First-principles data

Task: estimate the GGA-PBEsol result for Mg2Zn5STe6 (space group R3m, #160).
Answer: mean electron mass 0.17 electron masses

Q: What does r²SCAN give for GaAlB2N4 (space group Pm, #6) (remark: doubtful)?
A: The mean electron mass is 0.77 electron masses.

Task: estimate the GGA-PBEsol result for Ga4AlP4As (space group I-4m2, #119).
Answer: mean electron mass 0.37 electron masses

Task: estimate the GGA-PBEsol result for Fr4ZnP2 (space group R-3m, #166).
Answer: mean electron mass 0.21 electron masses